cubic double perovskite ZnUBa2O6, +4.5% isotropic strain within the (001) plane by SevenNet-0 (machine-learned potential) → energy relative to the unstrained cell 20.65 meV/atom, mean in-plane stress, positive in tension 4.514 GPa
Pb6SSe4Te (P3m1, No. 156), +2.4% isotropic strain within the (0001) plane by DFT-r2SCAN → energy relative to the unstrained cell 7.485 meV/atom, mean in-plane stress, positive in tension 1.661 GPa
CdHgSTe (R3m, No. 160), (0001) plane strained biaxially by +2%, remaining dimensions unchanged by DFT-r2SCAN → energy relative to the unstrained cell 6.903 meV/atom, mean in-plane stress, positive in tension 1.862 GPa
ordered Mg0.6Hg0.4Se (I-4m2, No. 119), (001) plane strained biaxially by +1.5%, remaining dimensions unchanged by MACE-MPA-0 (machine-learned potential) → energy relative to the unstrained cell 3.459 meV/atom, mean in-plane stress, positive in tension 1.248 GPa
SrAu2GeO4 (I222), -3% uniaxial strain along [010], other dimensions held by PET-MAD-S 1.6 (machine-learned potential) → energy relative to the unstrained cell 6.174 meV/atom, uniaxial stress, positive in tension -3.956 GPa
TiZrHfSe6 (P312, No. 149), +1.5% isotropic strain within the (0001) plane by r2SCAN+D3(BJ) → energy relative to the unstrained cell 4.566 meV/atom, mean in-plane stress, positive in tension 2.070 GPa
Zn5Hg3S6Se2 (P3m1, No. 156), +0.8% isotropic strain within the (0001) plane by DFT-PBEsol → energy relative to the unstrained cell 0.861 meV/atom, mean in-plane stress, positive in tension 0.843 GPa
Al4Mg4CaSrN8 (P1, No. 1), +0.75% isotropic strain within the (001) plane by vdW-DF2 → energy relative to the unstrained cell 1.048 meV/atom, mean in-plane stress, positive in tension 1.843 GPa
Ga2In2STe5 (Cm, No. 8), +1.5% isotropic strain within the (100) plane by PET-OMAD-S (machine-learned potential) → energy relative to the unstrained cell 2.568 meV/atom, mean in-plane stress, positive in tension 0.852 GPa
Sn2HfS2Se4 (Cm, No. 8), +2.4% [010] uniaxial strain, lateral dimensions fixed by rev-vdW-DF2 → energy relative to the unstrained cell 4.649 meV/atom, uniaxial stress, positive in tension 2.472 GPa
HfTiSi4 (F222), +2.4% biaxial strain in the (001) plane by DFT-PBEsol (remark: doubtful) → energy relative to the unstrained cell 16.30 meV/atom
Zn4HgS2Te3 (R3m, No. 160), +1% isotropic strain within the (0001) plane by Stillinger-Weber (force field) → energy relative to the unstrained cell 2.283 meV/atom, mean in-plane stress, positive in tension 1.377 GPa